DFT results

Formula, Symmetry, Method, ρ [g cm⁻³], Average nearest-neighbor distance ⟨dNN⟩ [Å], Lattice constant a [Å], c [Å], "⟨dNN⟩ (Mg site, 12-fold coordination) [Å]"
Fe1 Mg1 N1 Ni2, "P4/mmm, No. 123", r²SCAN, 6.295, 2.060, 3.856, 3.753, 2.702